Computed values

We ran DFT (r2SCAN) on neutral Vac_K in tetragonal K2GeCl6 (#87) (36-atom simulation cell, with respect to the elemental phases) and found that its E_f is 5.74 eV. We ran DFT (LDA) on a neutral Cs vacancy in Cs2LiTlCl6 (Fm-3m) (30-atom cell, from the pure elements) (remark: doubtful: it includes the strain energy of another functional's geometry) and found that its E_f is 6.37 eV. We ran MACE-MPA-0 (machine-learned potential) on neutral Vac_Ge in a sheet of GST-124 (28-atom simulation cell, with respect to the elemental phases) and found that its E_f is 1.01 eV. We ran hybrid DFT (HSE06) on neutral Vac_S (site 2 of 2) in monoclinic Mg3S2Se (#9) (48-atom simulation cell, with respect to the elemental phases) and found that its E_f is 4.57 eV. We ran DFT (r2SCAN) on a neutral O interstitial in CsLiZrF6 (P312) (27-atom cell, from the pure elements) and found that its E_f is 2.46 eV. We ran r2SCAN+SOC on a neutral Zr-on-Ca antisite in Ca2ZrPd9 (P4/mmm) (24-atom cell, from the pure elements) (remark: doubtful: it includes the strain energy of another functional's geometry) and found that its E_f is -1.41 eV. We ran PET-OMat-S (machine-learned potential) on neutral Vac_Na in orthorhombic CsNa2As (#59) (32-atom simulation cell, with respect to the elemental phases) and found that its E_f is 0.61 eV. We ran hybrid DFT (HSE06) on neutral Va_V in α-lithium nitridovanadate (48-atom simulation cell, with respect to the elemental phases) (remark: doubtful: it includes the strain energy of another functional's geometry) and found that its E_f is 13.45 eV. When a neutral Cs vacancy in Cs2Lu2Bi2S (I4/mmm) (35-atom cell, from the pure elements) is calculated with hybrid DFT (HSE06) (remark: doubtful: it includes the strain energy of another functional's geometry), the E_f is 1.75 eV. We ran DFT (r2SCAN) on neutral Vac_Sn (site 1 of 3) in hexagonal TiFe6Sn6 (#191) (39-atom simulation cell, with respect to the elemental phases) (remark: not the ground state) and found that its E_f is 1.98 eV. We ran DFT (LDA) on neutral Mo_Hf in tetragonal HfMoO4 (#141) (24-atom simulation cell, with respect to the elemental phases) (remark: doubtful: it includes the strain energy of another functional's geometry) and found that its E_f is 5.73 eV. When neutral Vac_In (next to 1 P and 3 Sb) in monoclinic InGaPSb (#8) (36-atom simulation cell, with respect to the elemental phases) is calculated with DFT (LDA) (remark: doubtful: it includes the strain energy of another functional's geometry), the E_f is 2.32 eV. We ran DFT (r2SCAN) on neutral O_i in trigonal Mg2Cd4S3Se3 (#156) (36-atom simulation cell, with respect to the elemental phases) and found that its E_f is -0.37 eV. When neutral Vac_Mo in orthorhombic Y3MoC3 (#63) (28-atom simulation cell, with respect to the elemental phases) is calculated with DFT (LDA) (remark: doubtful: it includes the strain energy of another functional's geometry), the E_f is 5.61 eV. When neutral Vac_N in hexagonal Ti3ZnN2 (#194) (48-atom simulation cell, with respect to the elemental phases) is calculated with SevenNet-l3i5 (machine-learned potential), the E_f is 3.59 eV. We ran DFT (r2SCAN) on neutral Vac_Si (site 3 of 3) in tetragonal Ca2Pt3ZnSi4 (#115) (40-atom simulation cell, with respect to the elemental phases) and found that its E_f is 1.62 eV. When a neutral Sn vacancy in ZrRuFeSn (F-43m) (32-atom cell, from the pure elements) is calculated with DFT (r2SCAN) (remark: doubtful: the cells may be in different spin or electronic states, so their differences needn't come from the stated change), the E_f is 5.36 eV. When neutral Vac_Pd (site 3 of 5) in tetragonal WPd12Sn3 (#123) (32-atom simulation cell, with respect to the elemental phases) is calculated with r2SCAN+D3(BJ)-ATM, the E_f is 1.40 eV. We ran mBEEF on neutral Au_i in tetragonal Y4AuAg3 (#123) (32-atom simulation cell, with respect to the elemental phases) (remark: doubtful: it includes the strain energy of another functional's geometry) and found that its E_f is 0.83 eV. When neutral Se_S (next to 3 Ge) in trigonal SnGeS2Se2 (#156) (24-atom simulation cell, with respect to the elemental phases) is calculated with r2SCAN+D3(BJ), the E_f is 0.11 eV. We ran DFT-PBEsol on neutral Vac_Pb (site 3 of 4) in monoclinic Pb2SnS2Se (#6) (24-atom simulation cell, with respect to the elemental phases) and found that its E_f is 1.68 eV. When neutral Vac_Ni in trigonal TiNi2Si6 (#164) (36-atom simulation cell, with respect to the elemental phases) is calculated with DFT-PBEsol, the E_f is 2.33 eV. When a neutral N interstitial in La2IrRh3Ga4 (P-4m2) (30-atom cell, from the pure elements) is calculated with hybrid DFT (HSE06) (remark: doubtful: it includes the strain energy of another functional's geometry), the E_f is 0.38 eV. We ran MS-PBEl on neutral Vac_Ta (11-fold site) in tetragonal Ta5AlSi2 (#140) (32-atom simulation cell, with respect to the elemental phases) (remark: doubtful: it includes the strain energy of another functional's geometry) and found that its E_f is 3.90 eV. When a neutral Sc vacancy in Ba3Sc2WO9 (P-3m1) (30-atom cell, from the pure elements) is calculated with DFT (LDA) (remark: doubtful: it includes the strain energy of another functional's geometry), the E_f is 14.09 eV. We ran DFT (r2SCAN) on a neutral vanadium-on-Zn antisite in orthorhombic ZnVAlO4 (#74) (28-atom simulation cell, with respect to the elemental phases) and found that its E_f is -0.87 eV. When neutral Vac_Bi in cubic Zr4Bi3 (#220) (Zr-rich environment, 28 atoms per supercell) is calculated with PET-OMAD-S (machine-learned potential), the E_f is 1.29 eV. When neutral Va_V in tetragonal SrVNiAs2 (#119) (25-atom simulation cell, with respect to the elemental phases) is calculated with PET-OMat-S (machine-learned potential), the E_f is 0.38 eV. We ran DFT-PBEsol on a neutral C vacancy in V3C2 (R-3c) (40-atom cell, V-rich) and found that its E_f is -0.01 eV. When neutral Au_Sb (10-fold site) in triclinic Au7Sb3 (#2) (Au-rich environment, 30 atoms per supercell) is calculated with DFT (r2SCAN), the E_f is 0.05 eV. We ran BLYP on a neutral Al-on-Ag antisite in AgCu2Al2 (P4/mbm) (40-atom cell, from the pure elements) (remark: doubtful: it includes the strain energy of another functional's geometry) and found that its E_f is 0.33 eV. We ran DFT (r2SCAN) on neutral C_i in hexagonal Cu6ZnAl (#187) (24-atom simulation cell, with respect to the elemental phases) and found that its E_f is 2.73 eV.